Q: What does HSE give for As on Ga's site next to Be on Ga's site in zinc-blende GaAs (space group F-43m) (charge 0, spin 1/2, about Cs symmetry, nucleus: As with 4 As at 2.52 to 2.58 Å, part of the defect, 2.58 Å from the atom with the most spin) (remark: the isotropic part lacks core polarization; in a test radical the isotropic part was over 25% off the all-electron value)?
A: The smallest-magnitude principal value of the ⁷⁵As hyperfine tensor is 2813 MHz, the principal HFCC A(⁷⁵As), intermediate in magnitude is 2821 MHz and the ⁷⁵As hyperfine principal component Azz (largest in magnitude) is 2828 MHz.